Task: estimate the r2SCAN+rVV10 result for AsSCl (P21/c).
Answer: density 3.19 g/cc, formation energy with respect to competing phases 6 meV per atom and atomisation energy per atom 2.98 eV atom⁻¹

Q: What does r2SCAN give for L10 MnAl?
A: The density is 4.90 g/cc, the formation energy with respect to competing phases is -66 meV per atom, the atomisation energy per atom is 3.74 eV atom⁻¹ and the total DOS at the Fermi energy is 0.36 per eV per atom.
When MnAl (τ (L1_0), P4/mmm) is measured, the density is 5.2 g/cm³.